Calculated properties

| formula | case | method | net spin on all the Al atoms [electrons] | net spin on all the N atoms [electrons] | net spin on all the Sc atoms [electrons] | net spin on all the Ti atoms [electrons] |
|---|---|---|---|---|---|---|
| AlN | Sc-Ti pair (ScAl–TiAl), 0 charge state, S = 1/2, symmetry close to Cs | PBEsol on HSE06 geometries | 0.08 | 0.13 | 0.07 | 0.71 |